Compound; Case; Theory; Nb-Br distance (bond that the reaction breaks) [Å]; Nb-Br Mayer bond order (bond that the reaction breaks); Si-H distance (bond that the reaction breaks) [Å]; Si-H Mayer bond order (bond that the reaction breaks); Nb-H distance (bond that the reaction forms) [Å]; Nb-H Mayer bond order (bond that the reaction forms)
encounter complex for gas-phase conversion of NbBr5 and SiH(CH3)3 into NbHBr4 and SiBr(CH3)3 by ligand exchange; calculated as a singlet; ωB97X-D3(BJ); 2.47; 1.14; 1.51; 0.59; 1.97; 0.25